DFT results

- BaLaBi(1 0 0) surface (space group I4/mmm), film thickness 4.9 Å: r2SCAN+D4+SOC (remark: doubtful: it includes the strain energy of another functional's geometry) γ_surf 0.65 J/m²
- Ge3Si (space group Pmc21), (010) surface, 20.6 Å film, hydrogen-capped: HSE06 electron affinity χ 3.42 eV
- Fe2CoNi3(0 1 0) surface (space group Cmmm), film thickness 5.2 Å: r²SCAN density of states within about 0.2 eV of the Fermi energy 0.872 states/eV per atom, maximum local spin moment 3.263 μ_B
- Zr7P4 (space group P-1), Se_P (site 4 of 4), 1 out of 16: HSE06 ΔE_sub 0.56 eV
- Pt2Cu3Al2(11-20) surface (space group R3m), film thickness 5.5 Å: BEEF-vdW (remark: doubtful: it includes the strain energy of another functional's geometry) γ_surf 1.40 J/m²
- CoNi3Ag2Al6 (space group I4mm): PBEsol formation enthalpy -0.46 eV/atom
- Fischer's salt (K3CoN6O12), H_i[0], cell size N_atoms = 44: DSH calculated energy gap between occupied and unoccupied states 5.237 eV, total spin magnetic moment of the cell 1 μ_B, maximum local spin moment 0.305 μ_B
- SnGeO4 (space group Pmmm), (100) surface, 7.6 Å film: SCAN (remark: doubtful: it includes the strain energy of another functional's geometry) γ_surf 2.10 J/m²